Simulation summary

When NiAs-type IrSn (-0.8% (0001) biaxial strain) is calculated with DFT-r2SCAN, the resistivity times mean free path, ρλ (in the basal plane) is 9.853 10⁻¹⁶ Ω m², the resistivity times mean free path, ρλ (along c) is 14.84 10⁻¹⁶ Ω m², the energy relative to the unstrained cell is 2.038 meV/atom and the mean in-plane stress, positive in tension is -2.101 GPa.

When omega-phase Ti is calculated with DFT-PBEsol, the resistivity times mean free path, ρλ (in the basal plane) is 13.65 10⁻¹⁶ Ω m² and the resistivity times mean free path, ρλ (along c) is 15.46 10⁻¹⁶ Ω m².

We ran DFT-PBE on L10 AlTi and found that its resistivity times mean free path, ρλ (in the basal plane) is 8.186 10⁻¹⁶ Ω m² and its resistivity times mean free path, ρλ (along c) is 10.22 10⁻¹⁶ Ω m².

We ran DFT-r2SCAN on fcc Ag (-3% (001) biaxial strain) and found that its resistivity times mean free path, ρλ (in the basal plane) is 8.438 10⁻¹⁶ Ω m², its resistivity times mean free path, ρλ (along c) is 8.266 10⁻¹⁶ Ω m² and its mean in-plane stress, positive in tension is -3.063 GPa.